AuSn2Sb2 in Aea2
functional: PBEsol
remark: doubtful
density of states within about 0.2 eV of the Fermi level: 0.490 states/eV per atom

InAl2As2Sb in Imm2, neutral As vacancy (next to 2 Al and 2 In), 30-atom cell
functional: r2SCAN
mean outward shift of the defect site's first shell of neighbours: -0.370 Å
largest shift of a host atom: 0.905 Å